We ran DFT-r2SCAN on Re migration by the interstitial mechanism in NbN [P-6m2] and found that its Bader charge of Re in the lowest-energy configuration is -0.01 e, its Re magnetic moment in the lowest-energy configuration is 0 μB, its defect relaxation volume in the ground state is 25.8 Å³, its minimum Re-N distance in the ground state is 1.83 Å and its minimum Re-Nb distance in the ground state is 2.36 Å.

When Re_Nb substitutional defect in amorphous Ni60Nb40 (sample mean, one value per site) is calculated with DFT-r2SCAN (remark: a learned potential made the glass), the Bader charge of Re is -0.58 e, the QTAIM atomic volume of Re is 18.9 Å³, the magnetic moment of Re is 0 μB and the distance from Re to its nearest neighbor is 2.61 Å.